We ran r2SCAN+rVV10 on a single Zr adatom on Cu(111) (remark: functionals disagree on its spin) and found that its nearest Cu neighbor distance in the transition-state geometry of the most favorable hop is 2.50 Å, its elevation above the unadsorbed surface's outermost atom at the activated state of the easiest hop is 1.95 Å, its QTAIM (Bader) charge at the saddle point of the lowest-barrier hop is 1.06 e and its unsigned Hirshfeld spin moment of the adatom in the transition state for the easiest hop is 1.36 μ_B.